{"compound": "4H-carborundum", "system": "B_C–V_Si pair, on the hexagonal site of Si and the quasi-cubic site of C, net spin 2 μB at charge -1 and 1 μB at charge -2", "method": "r²SCAN + one-dimensional multiphonon theory with HSE06 coupling", "remark": "the same atoms are lower as another defect; from an extrapolated curve; other routes probably dominate; such values missed their lab check badly, and real capture can be far faster", "direct multiphonon capture cross-section at 300 K (hole capture at charge -2) [cm²]": 5.7e-24}